optB88-vdW//r2SCAN+rVV10 run on bare W(110), reaction MoCp2H2 → C10H11Mo* + H* (by C-H scission; MoCp2H2 = bis(cyclopentadienyl)dihydridomolybdenum) at a full inhibitor layer of aniline (bound by aniline → C6H6N* + ½ H2; 2.7 per nm²), 1.48 nm² cell (remark: not checked against measurements; an unconfirmed saddle; the inhibitors move aside, over an unknown barrier) finished: transition-state energy relative to the separated reactants = 0.58 eV, activation barrier relative to the adsorbed state = 1.59 eV
rev-vdW-DF2//r2SCAN+rVV10 run on clean TiN(100) surface, reaction Ru(cymene)(chd) → Ru(chd)* + cymene* (Ru(cymene)(chd) = (1,3-cyclohexadiene)(p-cymene)ruthenium) at a full inhibitor layer of aniline (bound by aniline → C6H6N* + ½ H2; 4.5 per nm²), 1.78 nm² cell (remark: not checked against measurements; a surface atom is drawn up, over an unknown barrier; from a constrained structure, not a true saddle; its electronic state is in doubt) finished: transition-state energy relative to the separated reactants = 5.49 eV, activation barrier relative to the adsorbed state = 6.04 eV, transition-state destabilization by the inhibitor (positive if raised), inhibited minus uninhibited surface at their respective best sites = 5.47 eV
optB88-vdW//r2SCAN+rVV10 run on pristine Cu(111), reaction Ta(NtBu)(NMe2)3 → C10H26N4Ta* + H* (by C-H scission; Ta(NtBu)(NMe2)3 = (tert-butylimido)tris(dimethylamido)tantalum) at a full inhibitor layer of aniline (bound by aniline → C6H6N* + ½ H2; 5.4 per nm²), less one molecule per cell,, 1.48 nm² cell (remark: not checked against measurements) finished: transition-state energy relative to the separated reactants = 1.05 eV, activation barrier relative to the adsorbed state = 1.97 eV, transition-state destabilization by the inhibitor (positive if raised), inhibited minus uninhibited surface at their respective best sites = 1.66 eV
rev-vdW-DF2//r2SCAN+rVV10 run on amorphous HfO2 with 6.7 OH per nm², reaction O-H* + Hf(NMe2)4 → O-Hf(NMe2)3* + HNMe2 (Hf(NMe2)4 = tetrakis(dimethylamido)hafnium) at a full inhibitor layer of p-toluidine (bound by toluidine + OH* → C7H8N* + H2O; 4.2 per nm²), 1.19 nm² cell (remark: not checked against measurements; from a constrained structure, not a true saddle; one patch of a glass that a learned potential made) finished: transition-state energy relative to the separated reactants = 5.48 eV, activation barrier relative to the adsorbed state = 6.07 eV, transition-state destabilization by the inhibitor (positive if raised), inhibited minus uninhibited surface at their respective best sites = 7.15 eV
rev-vdW-DF2//r2SCAN+rVV10 run on non-crystalline SiO2 with 4.1 surface OH groups per square nanometer, reaction O-[C6H15Si]* + Ru(EtCp)2 → O-Ru(EtCp)* + [C6H15Si]EtCp (Ru(EtCp)2 = bis(ethylcyclopentadienyl)ruthenium) at a full inhibitor layer of (tert-butyl)(dimethylamino)dimethylsilane (bound by SiMe2(tBu)(NMe2) + H* → SiC6H15* + C2H7N; 2.1 per nm²), less one molecule per cell,, 1.45 nm² cell (remark: not checked against measurements; from a constrained structure, not a true saddle; one patch of a glass that a learned potential made; the slab has a lower form) finished: transition-state energy relative to the separated reactants = 4.22 eV, activation barrier relative to the adsorbed state = 5.02 eV
r2SCAN+rVV10 run on pristine Ru(0001), reaction Ru(EtCp)2 → C14H17Ru* + H* (by C-H scission; Ru(EtCp)2 = bis(ethylcyclopentadienyl)ruthenium) at a full inhibitor layer of (dimethylamino)dimethyl(octyl)silane (bound by SiMe2(nOct)(NMe2) → SiC12H28N* + ½ H2; 1.9 per nm²), less one molecule per cell,, 1.57 nm² cell (remark: not checked against measurements; the reference layer relaxed to a lower form) finished: transition-state energy relative to the separated reactants = -0.29 eV, activation barrier relative to the adsorbed state = 0.96 eV, transition-state destabilization by the inhibitor (positive if raised), inhibited minus uninhibited surface at their respective best sites = 2.00 eV, reaction energy to the adsorbed products, relative to the separated reactants = -1.17 eV